Computed values

| Compound | Symmetry | Case | Method | Frequency of the lowest Γ-point optical mode (negative values denote imaginary frequencies) [cm^-1] |
|---|---|---|---|---|
| Be2Hg2ZnS5 | I-4m2 | - | GGA-PBEsol | 24.46 |
| HfCuLiBr6 | R3, No. 146 | [1-100]–[0001] shear strain: +1.5% | HSE06+D3(BJ) | 42.03 |